DFT results

With PBEsol, we obtain for the band of the Si-O stretch of OH bonded to Si (mixed with the bend of OH bonded to Si; motion of the slab's own bonds; the highest in wavenumber of 3 such; one mode per cell) at the reacting site after the step (O)2Hf(NEtMe)2* + H2O → (O)2Hf(NEtMe)(OH)* + HNEtMe (earlier: Hf(NEtMe)4 binds at O-H and loses NEtMe as HNEtMe, then the grafted group loses NEtMe as HNEtMe to another O-H) on a-SiO2 with 4.1 surface OH sites per nm² (cell area 1.5 nm²) (remark: such values missed their lab check in r2SCAN+rVV10; one small patch, and a learned potential made the glass; the product may have lower forms) a harmonic wavenumber of 1036 cm-1.